{"compound": "O-vacancy complex with 2 N in place of 2 neighboring O, near the interface between amorphous HfO2 and the amorphous In2O3 beneath it", "system": "d_int = 1.3 Å (in a-In2O3, from interface #1)", "method": "TASK", "remark": "one site in one model; one charge is only metastable; the glass itself may hold the carrier; a nearby site is lower; a lower state of another sort isn't counted; the same calculation in HSE06 missed its lab check", "transition level above valence band of amorphous In2O3 (+3/+2) [eV]": -0.55}